Calculated properties

Crystal, Symmetry, Case, Functional, Result
HfTi₂Ni₃Sn₃, "Imm2, No. 44", -, r2SCAN+rVV10, computed bandgap energy 0.5 eV
RuCoSi₂ (100) surface, "P2₁, No. 4", slab thickness = 9.2 Å, GGA-PBE, electron work function 4.4 eV